DFT results

Nb2S3Se (space group P3m1, No. 156), ordered, space group P3m1, 20% unlike pairs by vdW-DF-C09 (remark: doubtful) → D(E) averaged from about 0.4 eV below to about 0.4 eV above EF 0.692 states/eV per atom
tantalum niobium carbide Ta2NbC3 (space group P-62c, No. 190) by vdW-DF → D(E) averaged from about 0.4 eV below to about 0.4 eV above EF 0.553 states/eV per atom
tungsten iridium oxide WIrO4 (space group Pmmm, No. 47), -0.5% uniaxial deformation along [100] by PBE → D(E) averaged from about 0.4 eV below to about 0.4 eV above EF 0.476 states/eV per atom
Sn3Pb3C4Ge2 (space group P3m1, No. 156) by LDA (remark: doubtful: the average over energy may be far from the value at the Fermi level itself, and can even change the other way) → D(E) averaged from about 0.4 eV below to about 0.4 eV above EF 0.221 states/eV per atom
indium copper oxide InCu3O2 (space group Pmma, No. 51), under an applied pressure of 16 GPa by r2SCAN → D(E) averaged from about 0.4 eV below to about 0.4 eV above EF 0.150 states/eV per atom
Re4S5Se3 (space group Pm, No. 6) by PBE+D3(BJ) → D(E) averaged from about 0.4 eV below to about 0.4 eV above EF 0.300 states/eV per atom
zirconium tantalum titanium silicide Zr3TaTi4Si8 (space group Pmm2, No. 25) by revPBE → D(E) averaged from about 0.4 eV below to about 0.4 eV above EF 0.581 states/eV per atom
intermetallic PtPd (space group Imma, No. 74) by rSCAN (remark: doubtful) → D(E) averaged from about 0.4 eV below to about 0.4 eV above EF 1.519 states/eV per atom
tantalum niobium germanide Ta5Nb5Ge6 (space group Cm, No. 8), strained +1.2% in shear between [010] and [100] by PBE → D(E) averaged from about 0.4 eV below to about 0.4 eV above EF 0.392 states/eV per atom
zirconium titanium nitride Zr5TiN6 (space group C2/m, No. 12), +4.5% uniaxial deformation along [001] by PW91 → D(E) averaged from about 0.4 eV below to about 0.4 eV above EF 0.366 states/eV per atom
spinel V3O4, -2.4% isotropic strain within the (001) plane by MS2 → D(E) averaged from about 0.4 eV below to about 0.4 eV above EF 0.304 states/eV per atom, spin polarization near the Fermi level 98.21 %, largest on-site spin moment 2.219 μB, strain energy -11.20 meV atom⁻¹, average of the two in-plane principal stresses (tension taken as positive) -1.754 GPa
MgVPBr (space group P4/mmm) by r2SCAN (remark: doubtful) → D(E) averaged from about 0.4 eV below to about 0.4 eV above EF 0.382 states/eV per atom
intermetallic W3Ru8Al (space group R3m, No. 160) by revPBE → D(E) averaged from about 0.4 eV below to about 0.4 eV above EF 1.167 states/eV per atom
TaPI (space group P-6m2, No. 187), strained +1.5% in shear between [11-20] and [1-100] by r2SCAN+D3(BJ) → D(E) averaged from about 0.4 eV below to about 0.4 eV above EF 0.543 states/eV per atom, strain energy 0.766 meV atom⁻¹, shear stress τ 0.691 GPa
intermetallic TaSn (space group P-6m2, No. 187) by AM05 → D(E) averaged from about 0.4 eV below to about 0.4 eV above EF 1.167 states/eV per atom
lanthanum diantimonide (LaSb2) (space group Cmce, No. 64) by PBE (remark: doubtful) → D(E) averaged from about 0.4 eV below to about 0.4 eV above EF 0.379 states/eV per atom
Fe2OSe (space group Cmmm, No. 65), +2% isotropic strain within the (001) plane by r2SCAN → D(E) averaged from about 0.4 eV below to about 0.4 eV above EF 0.370 states/eV per atom, largest on-site spin moment 3.014 μB
copper nickel selenide CuNiSe2 (space group P3m1, No. 156), -2% isotropic strain within the (0001) plane by PBEsol → D(E) averaged from about 0.4 eV below to about 0.4 eV above EF 0.514 states/eV per atom, strain energy 7.513 meV atom⁻¹, average of the two in-plane principal stresses (tension taken as positive) -3.304 GPa
Cr2WMoN4 (space group P3m1) by PBE (remark: doubtful) → D(E) averaged from about 0.4 eV below to about 0.4 eV above EF 0.591 states/eV per atom
tungsten molybdenum nitride WMoN2 (space group P-6m2, No. 187) by PBEsol → D(E) averaged from about 0.4 eV below to about 0.4 eV above EF 0.457 states/eV per atom
LaRu3GeSi (space group P-6c2, No. 188) by PBE → D(E) averaged from about 0.4 eV below to about 0.4 eV above EF 0.807 states/eV per atom
Pd4Se3S5 (space group R3, No. 146), -1.6% isotropic strain within the (0001) plane by PW91 → D(E) averaged from about 0.4 eV below to about 0.4 eV above EF 0.578 states/eV per atom
delta-MoN (space group P63mc), -0.75% biaxial strain in the (0001) plane by PBE → D(E) averaged from about 0.4 eV below to about 0.4 eV above EF 0.411 states/eV per atom, strain energy 2.449 meV atom⁻¹, average of the two in-plane principal stresses (tension taken as positive) -4.655 GPa
NbZrSi2O8 (space group I-4m2, No. 119) by RPBE → D(E) averaged from about 0.4 eV below to about 0.4 eV above EF 0.233 states/eV per atom